Simulation summary

crystal & functional & unscreened plasma energy of free electrons [eV] & lowest plasmon [eV] & plasmonic quality −ε1/ε2 at 633 nm & sunlight absorbed by an opaque piece [%] & daylight through a 10 nm film [%] & mean interband ε2 from 800 to 2500 nm \\
\hline
C15 Ru2La & r2SCAN & 3.17 & 10.79 & 0.55 & 32 & 19 & 71 \\